* amorphous In-Ga-Zn oxide (In:Ga:Zn = 1:2:1), O atom (bonded to 2 Ga and 1 Zn at 1.90 to 1.96 Å), defect-free, quenched sample 1: r2SCAN with semicore states (remark: such values missed their lab check; a learned potential made the glass) ¹⁷O NMR quadrupolar coupling parameter C_Q -5.32 MHz
* amorphous InGaZnO4 cooled from the melt at 3 K/ps, O atom (bonded to 2 Ga and 1 Zn; to 1 In, 2 Ga and 1 Zn without the defect; 2.56 Å from the defect) at an O vacancy (charge +2; the missing O was bonded to 1 Ga and 2 Zn; nearest metals Ga at 2.0 Å, Zn at 2.1 Å, Zn at 2.7 Å, Ga at 3.1 Å and Ga at 3.1 Å): DFT (r2SCAN) (remark: such values missed their lab check; a learned potential made the glass; the structure isn't a minimum in HSE06; includes a lasting rearrangement of the glass) ¹⁷O NMR quadrupolar coupling parameter C_Q 6.09 MHz, electric-field-gradient (EFG) asymmetry η 0.37